Simulation summary

Calculations on Auᵢ in ordered Sc₀.₁₂₅Al₀.₈₇₅N [Cm, monoclinic] (atomically ordered alloy, growth limit most favourable to defect formation, gold chemical potential of 0 eV measured from the element) with r2SCAN with HSE06 band edges (remark: a lower state may be missing; an unsure finite-size correction; not checked against measurements) yield a formation energy in the +3 charge state with the Fermi level at the valence band maximum of 2.77 eV.
With PBE0-D3(BJ) on r2SCAN+rVV10 geometries, we obtain for one H2 molecule in GeO₂ glass (remark: not checked against measurements; a learned potential made the glass) a median lowest-site insertion energy E_ins (5 cells, free-gas reference, negative = bound) of -0.14 eV.
Calculations on a surface Cu atom (bonded to 9 Cu, and to N of the adsorbate; 0.3 Å above the adsorbate-free surface's top heavy atom; one of 3 alike) beside intact adsorbed Mo(NtBu)2(NMe2)2 on bare Cu(111) (coverage 0.67 per nm²) with r2SCAN on r2SCAN+rVV10 geometries yield a Cu Bader charge (ground state) of 0.09 e, a Bader charge of Cu with the core hole (hole charge included) of 0.58 e and a range of initial-state Cu 2p3/2 core-level shifts among like atoms (max − min) of 0.31 eV.
Calculations on Li_Zn–Ag_Zn in ZnO (charge -1, spin 1/2, about Cs symmetry, nucleus: O with 3 Zn at 1.93 to 1.97 Å and 1 Ag at 2.09 Å, 2.09 Å from the atom with the most spin) with r2SCAN on HSE06 geometries yield a ¹⁷O C_Q of -1.13 MHz and a spin density integrated over the atom's Voronoi cell of 0.111 electrons.
With transition-state theory on HSE06-D3(BJ)//r2SCAN+rVV10, we obtain for the reaction Ge-H* + SiH3(NiPr2) → Ge-NiPr2* + SiH4 (ligand's swap with surface hydrogen) on germanium (100)-(2×1) surface, dimer dangling bonds each saturated by one H (1.28 nm² slab cell) (remark: not checked against measurements) a log10 of the surface reaction rate constant in s⁻¹, starting from the adsorbed state, at 100 °C of -10.6, a log10 of the surface reaction rate constant in s⁻¹, starting from the adsorbed state, at 200 °C of -5.9, a log10 of the surface reaction rate constant in s⁻¹, starting from the adsorbed state, at 300 °C of -2.7 and a log10 of the surface reaction rate constant in s⁻¹, starting from the adsorbed state, at 400 °C of -0.6.
Calculations on the reaction Ru(CH2CHCHCH2)(PhEt)(g) + 8 N2O(g) → Ru(s) + PhEt(g) + 4 CO2(g) + 3 H2(g) + 8 N2(g) (PhEt: ethylbenzene) with RPBE//rev-vdW-DF2 (remark: this method missed its lab check, putting depositions too far uphill) yield a ΔE_rxn (electronic) of -20.11 eV, a Gibbs free energy change at 200 °C for gaseous reactants and products each at 1 bar of -25.71 eV, a Gibbs free energy change at 300 °C for gaseous reactants and products each at 1 bar of -26.69 eV and a Gibbs free energy change at 400 °C for gaseous reactants and products each at 1 bar of -27.70 eV.
With ωB97M-V//r2SCAN+rVV10, we obtain for the reaction OH* + H2S → SH* + H2O (surface group's replacement) on hydroxylated hexagonal La₂O₃(0001) at a coverage of 10.0 OH per nm² (1.20 nm² slab cell) (remark: not checked against measurements; no saddle was found; the barrier from the intact adsorbed state is unknown; the product isn't quite the equation's) an overall energy barrier including desorption (largest rise from any state to a later one) of 0.24 eV.
With r2SCAN+rVV10, we obtain for orthorhombic Pca2₁ Hf₀.₅Zr₀.₅O₂ ((101) film, +2% biaxial strain, Hf₁₆Zr₁₆O₆₄ SQS cell, homogeneous polarization switching via Pbcm with O crossing the cation planes) a volume per cation site at the transition state of 33.82 Å3 and a calculated band gap E_g (at the transition state) of 4.58 eV.
Calculations on an In atom (bonded to 5 O; 3.17 Å from the defect) at interstitial H (charge -1; as a hydroxyl; nearest metals In at 2.6 Å, In at 2.8 Å, In at 2.8 Å, In at 2.8 Å and In at 3.2 Å) in amorphous In-Zn oxide (In:Zn = 2:1) with LAK on r2SCAN geometries (remark: such values missed their lab check, which had only other elements; a learned potential made the glass; it may ionize in a larger cell; metals trap two of the electrons, and in HSE06 such forms are almost never as stable as charge +1; includes a lasting rearrangement of the glass) yield a ¹¹⁵In C_Q of 168 MHz.
Calculations on a Zn atom (with a share of the trapped electrons; neighbours O at 1.93, 1.95 and 2.08 Å; nearest metal Zn at 2.44 Å; 1.69 Å from the defect) at an O vacancy with one H 3.7 Å away (charge -1; as H on metal; the missing O was bonded to 4 Zn; the metals nearest to the vacant site are Zn at 1.3 Å, Zn at 1.7 Å, Zn at 1.7 Å, Zn at 2.8 Å and In at 3.3 Å) in amorphous In-Zn mixed oxide with a molar In-to-Zn ratio of 1:3 with LAK on r2SCAN geometries (remark: such values missed their lab check; a learned potential made the glass; it may ionize in a larger cell; metals trap two of the electrons, and in HSE06 such forms are almost never as stable as charge +1; includes a lasting rearrangement of the glass; the sign means little, as η is near 1) yield a ⁶⁷Zn quadrupole coupling constant (C_Q) of 25.3 MHz and a η_Q of 0.88.
With r2SCAN+rVV10, we obtain for the etch step CF4(g) → CF3 (on 1 O and 1 Zr) + F (on 2 Zr) (CF4 breaking its C-F bond) on bare (001)-oriented monoclinic ZrO₂ surface (periodic slab with a lateral area of 1.07 nm²) (remark: the surface is metastable, as it has a lower form) a fluorine–carbon separation in the transition state for the bond that breaks of 1.96 Å and a ν_imag(TS) (lower bound) of 327 1/cm.
Calculations on an Ga atom dissolved interstitially in amorphous La₂Si₂O₇ (charge state q = +1, lowest-energy site per supercell, averaged over supercells) with r2SCAN meta-GGA (remark: this method missed its lab check; a learned potential made the glass) yield a minimum interatomic distance to Ga of 1.88 Å.
With RPBE, we obtain for in-plane migration of the substitutional Cl plus Rh-site vacancy pair along the Σ3 (112)[11̄0] symmetric tilt boundary of RhAl with the CsCl structure (remark: not checked against measurements) a [11̄0] migration barrier of 3.92 eV.
Calculations on an O atom (bonded to 3 In and 1 Ga; 3.73 Å from the defect) at an O vacancy (charge +2; the missing O was bonded to 2 In and 2 Ga; nearest metals In at 2.0 Å, Ga at 2.3 Å, Ga at 2.4 Å, In at 2.5 Å and In at 3.5 Å) in amorphous In-Ga mixed oxide with a molar In-to-Ga ratio of 1:2 with HSE06 on r2SCAN geometries (remark: such values missed their lab check; a learned potential made the glass; the sign means little, as η is near 1) yield a ¹⁷O quadrupole coupling constant (C_Q) of -2.17 MHz.
Calculations on a gain peak (mostly the antisymmetric deformation of CH3 bonded to Ge) in the infrared difference spectrum (after less before, reacting groups only, field normal to the surface, 20 cm-1 line width) of the step SiH3CH3(g) → SiH3* + CH3* (at neighbouring atoms of two dimers in one row (bare Ge and bare Ge)) on otherwise H-covered Si(001)-2×1 (2.4 nm² cell) with r2SCAN+rVV10 (remark: not checked against measurements; the product may have lower forms) yield an increase in I_IR per cell, reported as one line of the same peak amplitude of 1.7 km/mol.
With ωB97M-V/C-PCM//B3LYP-D4, we obtain for the aqueous cleavage of the In-N bond of In(NH2)2(NH3)-NHIn(NH2)2(NH3) (a cluster model of InN) by HF with H3O⁺ (3 further explicit waters, etchant at 1 mol/L, its parts already together, a path on which the metal first binds the new group) (remark: this method missed its lab check; includes the metal's uptake of water; the metal may hold too few waters; forms with a further bridge, which can be much lower, were left out) a Gibbs free energy of the reactant complex relative to the separated reactants at 25 °C of -410.4 kJ mol⁻¹, a Gibbs free energy of the first transition state (In-F bond formation) relative to the separated reactants at 25 °C of -372.3 kJ mol⁻¹, a ΔG of the intermediate vs. separated reactants (bond intact, new ligand other than H2O on the metal, 25 °C) of -428.8 kJ mol⁻¹, a G_rel(TS2) at 25 °C (In–N bond rupture, isolated reactants = 0) of -345.7 kJ mol⁻¹ and a free energy of the product complex with respect to the isolated reactants at 25 °C of -419.5 kJ mol⁻¹.
With r2SCAN meta-GGA, we obtain for aluminum vacancy near the interface of (0001)-oriented Al₀.₂₅Ga₀.₇₅N with Al₂O₃ (0.8 Å into Al₀.₂₅Ga₀.₇₅N from interface 1, Ga-polarity (0001) face of Al₀.₂₅Ga₀.₇₅N touching Al₂O₃, 3 bonds to N and 1 to O) (remark: one site in one model; a broken-symmetry spin state; the same calculation in HSE06 missed its lab check) an effective correlation energy U for defect charge q = -1 of 0.78 eV.
With r2SCAN meta-GGA, we obtain for As on N's site in wurtzite AlN [P63mc] (net spin 1 μB at charge +3 and 2 μB at charge +2) (remark: the spin is unsure; one charge would lose its carrier to a band) a generalised configuration coordinate offset ΔQ between the +3 and +2 charge states of 5.95 amu^½ Å and a max. atomic displacement, +3/+2 of 0.63 Å.
Calculations on Mn_Ti in anatase TiO₂ [I4₁/amd, tetragonal] (charge +1, spin 2, about Cs symmetry, nucleus: O with 3 Ti at 1.92 to 2.00 Å, 4.27 Å from the atom with the most spin, mean of 2 alike) with PBEsol on HSE06 geometries (remark: a lower, rearranged state exists; a state with opposed spins is lower; the ground state is unsure; not a gapped ground state in this method) yield a ¹⁷O hyperfine coupling (A_xx + A_yy + A_zz)/3 of -1.56 MHz, a ¹⁷O dipolar hyperfine coupling T (A∥ = a_iso + 2T) of -2.37 MHz, a ¹⁷O C_Q of -0.99 MHz and a spin density integrated over the atom's Voronoi cell of 0.058 electrons.
With r2SCAN+rVV10//rev-vdW-DF2, we obtain for *CH₃N(C)CHCHO → *CH₃N(C)CHCO + *H over Co(0001) (remark: the same calculation in rev-vdW-DF2 missed its lab check) an activation energy from the adsorbed reactant of 0.77 eV.
With TASK, we obtain for an N dangling bond (backed by two Si) near the interface of Si₃N₄ on the polar faces of Al₀.₂₅Ga₀.₇₅N (1.8 Å deep in a-Si₃N₄ on N-face Al₀.₂₅Ga₀.₇₅N (0001̄), interface 2) (remark: one site in one model; the same calculation in HSE06 missed its lab check) a 0/-1 trap level above the Al₀.₂₅Ga₀.₇₅N valence band edge of 1.20 eV.
Calculations on the WH₄Cl···AlH₂Cl product complex formed by gas-phase ligand exchange between WH₃Cl₂ and AlH₃ (doublet spin state) with ωB97X-D3(BJ) yield a W-Cl bond length (bond that breaks during the reaction) of 4.13 Å, a Mayer bond order of the W–Cl bond broken in the reaction of 0.02, an Al-H bond length (bond that breaks during the reaction) of 1.81 Å, a Mayer bond order of the Al–H bond broken in the reaction of 0.35, a W-H internuclear distance for the bond formed in going from reactants to products of 1.76 Å and a W-H MBO (bond formed on reaction) of 0.64.
Calculations on perovskite CaTiO3 with 2 Bi for Ca and 2 Sc for Ti in 8 formula units (one quasi-random cell, stress-free, space group P1, pseudocubic axes a ≤ b ≤ c) with GGA-PBEsol (remark: not checked against measurements; the perovskite cell's tilts and polarity may come from its cation order; the cell is polar, so this may be a frozen ferroelectric's response; includes local shifts around the defects) yield a P_ion (formal charges) of 15.9 μC/cm2.
Calculations on near-interface H interstitial in GeO₂/Ge(111) (z = 5.8 Å into a-GeO₂ (z = 0 at interface 1), nearest bonded atoms 1 O at q = +1 and 1 O at q = -1) with TASK (remark: one site in one model; includes a wider rearrangement of the stack; the H stays a proton, with its electrons on the stack's own atoms; its depth differs with its charge; the same calculation in HSE06 missed its lab check) yield an E_t − E_v (+1/-1), Ge of 0.43 eV.